formula, space group, system, theory, theoretical occupied-unoccupied gap [eV]
ScAsSe, #139, "neutral vacancy on the scandium sublattice (V_Sc), 30-atom cell", hybrid DFT (HSE06), 0.000
ordered Sn0.8Ge0.2S0.8Se0.2, #8, "indium-for-tin substitution (In_Sn) (site 1 of 4), 1 in 12", hybrid DFT (HSE06), 0.000